baddeleyite-type hafnium oxide, C_O–H_i center, on O bonded to 3 Hf at 2.08 Å on average, magnetization 0 μB per cell at charge +1 and 1 μB per cell at charge 0
functional: HISS
remark: it has rearranged away from the named sites; one charge is never the lowest (negative U); this method missed its lab check
E(+1/0) - E_VBM: 3.69 eV
donor ionization energy (+1/0): 2.88 eV